- Co2Ta in No. 227, cobalt-site chromium, 1/16 substitution: PBEsol substitution energy E_sub 0.20 eV
- Ga2CuNi3Zr2 in No. 156, gallium-site lead (next to 3 Cu and 3 Ni), 1/8 substitution: r2SCAN+SOC (remark: doubtful: it includes the strain energy of another functional's geometry) substitution energy E_sub 1.43 eV
- Sc2Zn3In3 in Pmmm, Nb substituting for Sc, 1 in 8: r2SCAN substitution energy E_sub 0.98 eV
- plattnerite (plumbic oxide), lead-site iron, 1/8 substitution: r2SCAN substitution energy E_sub -0.03 eV
- CoV3 in No. 223, cobalt-site germanium, 1/8 substitution: r2SCAN+rVV10 substitution energy E_sub -0.52 eV
- Ti2W7 in P-3m1, Ta substituting for W (next to 4 Ti and 10 W), 1 in 28: OFR2 (remark: doubtful: it includes the strain energy of another functional's geometry) substitution energy E_sub 0.14 eV
- MgAs2 in No. 98, magnesium-site lithium, 1/16 substitution: r2SCAN substitution energy E_sub 1.05 eV
- TiPdTe4 in P-3m1, Zr substituting for Ti, 1 in 4: r2SCAN+rVV10 substitution energy E_sub -0.66 eV
- AgAl7 in R-3m, In substituting for Al (site 1 of 4), 1 in 28: LDA (remark: doubtful: it includes the strain energy of another functional's geometry) substitution energy E_sub 0.71 eV
- hexagonal Ga3Pu, gallium-site lead, 1/18 substitution: PET-OMat-S (machine-learned potential) (remark: not the ground state) substitution energy E_sub 0.92 eV
- sphalerite (zinc monosulfide), zinc-site germanium, 1/16 substitution: r2SCAN substitution energy E_sub 2.75 eV
- Ru3MoSi2 in No. 123, ruthenium-site platinum (13-fold site), 1/12 substitution: HSE06 substitution energy E_sub -0.18 eV
- rock-salt SnSe in Fm-3m, Pb substituting for Sn, 1 in 16: PBEsol substitution energy E_sub -0.12 eV
- In2BaS2Se2 in No. 66, sulfur-site phosphorus, 1/8 substitution: MACE-MPA-0+D3(BJ) (machine-learned potential) substitution energy E_sub 2.22 eV
- ordered In0.25Ga0.75P0.25As0.75 in No. 1, arsenic-site antimony (next to 2 Ga and 2 In), 1/12 substitution: r2SCAN substitution energy E_sub 0.86 eV
- Ga3Zr5 in No. 193, zirconium-site vanadium (8-fold site), 1/20 substitution: r2SCAN substitution energy E_sub 0.57 eV
- beta-silver aluminium oxide, aluminum-site zinc, 1/8 substitution: PBEsol substitution energy E_sub 5.48 eV
- trititanium aluminide (Ti3Al) in No. 194, titanium-site magnesium, 1/18 substitution: SCAN (remark: doubtful: it includes the strain energy of another functional's geometry) substitution energy E_sub 0.89 eV
- HfTe in No. 129, hafnium-site molybdenum, 1/16 substitution: r2SCAN+D3(BJ) substitution energy E_sub 2.06 eV
- BeLiSb in No. 36, lithium-site cadmium, 1/8 substitution: r2SCAN substitution energy E_sub 2.64 eV
- Sn8Cu7Au in No. 10, tin-site indium (site 3 of 3), 1/16 substitution: PBEsol substitution energy E_sub 0.08 eV
- MAX-phase GaMo2C, molybdenum-site gold, 1/16 substitution: r2SCAN+SOC (remark: doubtful: it includes the strain energy of another functional's geometry) substitution energy E_sub 1.79 eV
- barium magnesium tetrafluoride (BaMgF4) in No. 63, magnesium-site gold, 1/4 substitution: PET-OMat-S (machine-learned potential) substitution energy E_sub 8.59 eV
- CdPSe2S, selenium-site bromine in a sheet, 1/12 substitution: r2SCAN (remark: doubtful) substitution energy E_sub 0.41 eV